First-principles data

* gas-phase conversion of Nb(NH2)2Cl3 to Nb(NH2)3Cl2 via protonolysis by NH3 with release of HCl: transition-state theory with Eckart tunneling on r2SCAN-D4//ωB97X-D3(BJ) (remark: the same calculation in ωB97M-V missed its lab check on rates) log10(k_∞/cm³ molecule⁻¹ s⁻¹) at 100 °C -18.3, log10(k_∞/cm³ molecule⁻¹ s⁻¹) at 200 °C -16.8, log10(k_∞/cm³ molecule⁻¹ s⁻¹) at 300 °C -16.1, log10(k_∞/cm³ molecule⁻¹ s⁻¹) at 400 °C -15.7
* SiO2 on (001)-oriented Si (structure model 2), Si dangling bond (backed by three Si, a model of the Pb1 centre) near the interface, 1.1 Å into the Si from interface 2, total charge 0, reaction: Si• + HF → Si-F + H: r2SCAN (remark: one path at one site in one model; the released atom ends up bonded, not free; an end point may not be fully relaxed; the products have a lower arrangement; not checked against measurements) activation energy for the reverse reaction, E_a,r 1.47 eV, energy difference between final and initial states, E_f − E_i -0.19 eV
* a-In–Ga–Zn–O with cation ratio In:Ga:Zn = 2:1:3, Zn atom (bonded to 4 O; 3.85 Å from the defect) at an O vacancy holding two H (charge +2; as one H on metal and a hydroxyl; the missing O was bonded to 1 Ga and 3 Zn; nearest metals Zn at 1.9 Å, Zn at 2.0 Å, Zn at 2.3 Å, Ga at 3.1 Å and Zn at 3.4 Å): HSE06 on r2SCAN geometries (remark: such values missed their lab check; a learned potential made the glass) C_Q (e²qQ/h) of ⁶⁷Zn 31.6 MHz
* a-In–Ga–Zn–O with cation ratio In:Ga:Zn = 1:2:1, O atom (of those within 4 Å) whose 1s level changes most at an O vacancy (charge +2): r2SCAN with half a core hole (remark: such values missed their lab check; a learned potential made the glass; some sites aren't minima in HSE06; some sites include a lasting rearrangement of the glass) normalized first moment of the O K-edge XAS over 528–548 eV (1 eV broadening, energy axis aligned to the experimental ZnO peak, highest of 34 sites) 539.34 eV, site-to-site variation (1σ) in the O K-edge XAS centroid energy across 34 sites 0.31 eV, normalized first moment of the O K-edge XAS (528 to 548 eV, 1 eV broadening, aligned to the measured ZnO peak), averaged across the 6 sites with bonds to 2 Ga and 1 Zn 539.12 eV, normalized first moment of the O K-edge XAS (528 to 548 eV, 1 eV broadening, aligned to the measured ZnO peak), averaged across the 3 sites with bonds to 2 Ga and 2 Zn 538.81 eV, O K-edge XAS centroid (528–548 eV, 1 eV broadening, calibrated to the measured ZnO peak, averaged over the 3 O sites bonded to 3 Ga) 539.11 eV, normalized first moment of the O K-edge XAS (528 to 548 eV, 1 eV broadening, aligned to the measured ZnO peak), averaged across the 3 sites with bonds to 2 In and 1 Ga 538.63 eV